At the LDA level, PdTe2Se3 (Pm) (remark: doubtful: the cell and its end members may not have kept one structure) shows an energy of mixing ΔE_mix (reference states: PdTe5 and PdSe5, both in space group P2/m) of -24.33 meV atom⁻¹.